DFT results

lone Sn ad-atom on Cu(110)
functional: transition-state theory on PBEsol with r2SCAN+rVV10's prefactor
remark: the same calculation in r2SCAN+rVV10 missed its lab check on barriers; the prefactor is assumed, and may be tenfold off
exchange frequency per pathway with a surface atom at 25 °C: 3.6e+06 s⁻¹
exchange frequency per pathway with a surface atom at 100 °C: 5e+07 s⁻¹
exchange frequency per pathway with a surface atom at 250 °C: 9.9e+08 s⁻¹
exchange frequency per pathway with a surface atom at 400 °C: 5.2e+09 s⁻¹